Computed values

Formula & Symmetry & Theory & Result \\
\hline
tetragonal Sc5ZrRu4 & P4/mmm, tetragonal & r2SCAN meta-GGA & reflectance (450 nm) 41 %; reflectance (550 nm) 45 %; reflectance (633 nm) 42 %; reflectance (650 nm) 42 % \\
GaHPo & Cm & r2SCAN+rVV10 & electron effective mass 0.27 m_e \\
cubic TiVRuAl & F-43m, cubic & HSE06 hybrid DFT & theoretical band gap 0.00 eV \\
Li2NbCl6 & Pnnm & r2SCAN meta-GGA & nearest neighbours (Nb–Cl) 2.42 Å; nearest neighbours (Li–Cl) 2.56 Å \\
tetragonal FeCo6 & I4/mmm, tetragonal & r2SCAN meta-GGA & electrons per atom (filled shells, Fe 3d) 6.7; band centre from the Fermi level (filled shells, Fe 3d) -3.33 eV; electrons per atom (filled shells, Co 3d) 7.7; band centre from the Fermi level (filled shells, Co 3d) -3.21 eV \\
CaAgP & P21/m & r2SCAN meta-GGA & distance to the next valence band 0.52 eV \\
triclinic Ba2Fe(BO3)2 & P-1, triclinic & r2SCAN+U & electron effective mass 32.00 m_e \\
orthorhombic Mg8GaAl2 & Immm, orthorhombic & r2SCAN meta-GGA & shear modulus 21.0 GPa; Young's modulus 54.9 GPa; Poisson ratio 0.31; density 2.30 g/cm³; hydrostatic bulk modulus 47.1 GPa; universal anisotropy index 1.5 \\
tetragonal Cs4Sn3Br10 & I4/mmm, tetragonal & r2SCAN+rVV10 & band centre from the valence band top (filled shells, Br 4p) -3.62 eV \\
orthorhombic Mg14HfCu & Amm2, orthorhombic & r2SCAN meta-GGA & formation energy 0.06 eV/atom \\
BiMgF5 & P21/c & r2SCAN meta-GGA & nearest neighbours (Mg–F) 1.92 Å; nearest neighbours (Bi–F) 2.16 Å \\
monoclinic YbLu2Po4 & P2/m, monoclinic & r2SCAN+rVV10 & interband ε2 (3 eV) 10; interband ε2 (5 eV) 11 \\
monoclinic Ca3Au7Si4 & C2/m, monoclinic & r2SCAN meta-GGA & absorption of a small sphere in water (400 to 700 nm) 15 μm²/μm³; absorption of a small sphere in water (700 to 1350 nm) 6.6 μm²/μm³ \\
monoclinic La(SeH)2Cl & P2_1/m, monoclinic & r2SCAN meta-GGA & formation energy -1.29 eV/atom \\
Y2AgZn5 & Cmcm & r2SCAN meta-GGA & reflectance (450 nm) 50 %; reflectance (550 nm) 60 %; reflectance (633 nm) 69 %; reflectance (650 nm) 70 % \\
orthorhombic BaAgO2 & Cmcm, orthorhombic & r2SCAN meta-GGA & colour CIELAB (L*) 65; colour CIELAB (a*) 1; colour CIELAB (b*) 26; colour CIELAB (C*) 26 \\